Computed values

With r2SCAN, we obtain for Ir2SiO6 (space group P21) an E_f of -1.6 eV atom⁻¹.
Calculations on MgW2CoP4 (magnesium tungsten cobalt phosphide) (space group R3m) with r²SCAN+rVV10 yield an E_f of -0.5 eV atom⁻¹.
Calculations on Sc2Zr5O10Se2S (space group R3m) with r²SCAN+rVV10 yield an E_f of -3.3 eV atom⁻¹.
With r²SCAN+U+rVV10, we obtain for MnAgSbO4F2 (space group P-1) an E_f of -1.7 eV atom⁻¹.
With r2SCAN, we obtain for Ca3Ti3Cu4 intermetallic (space group Pmma) an E_f of -0.1 eV atom⁻¹.
Calculations on GeWO4 (space group Pnna) with r2SCAN yield an E_f of -1.9 eV atom⁻¹.
With r²SCAN+rVV10, we obtain for Cr2Bi3 intermetallic (space group P2_1/c) an E_f of 0.1 eV atom⁻¹.
Calculations on ScHf3N5 (scandium hafnium nitride) (space group Pbam) with r2SCAN yield an E_f of -1.9 eV atom⁻¹.
With r2SCAN, we obtain for Ga3Al2N5 (gallium aluminum nitride) (space group P3m1) an E_f of -1.0 eV atom⁻¹.
Calculations on Ag2Ge2RuS5 (space group Cc) with r²SCAN+rVV10 yield an E_f of -0.3 eV atom⁻¹.
With HSE06, we obtain for BeMn3O4 (beryllium manganese oxide) (space group I-42m) an E_f of -2.1 eV atom⁻¹.
Calculations on GeSb2O7 (space group C2/c) with r²SCAN+rVV10 yield an E_f of -1.6 eV atom⁻¹.
With r2SCAN, we obtain for PdGe (space group P213) an E_f of -0.3 eV atom⁻¹.
Calculations on Sr2Ge2Si (space group Cmcm) with r2SCAN yield an E_f of -0.5 eV atom⁻¹.
With r²SCAN+rVV10, we obtain for CoGaNbS4 (cobalt gallium niobium sulfide) (space group Pm) an E_f of -0.9 eV atom⁻¹.
Calculations on PbFe2O4 (space group Ama2) with HSE06 yield an E_f of -1.6 eV atom⁻¹.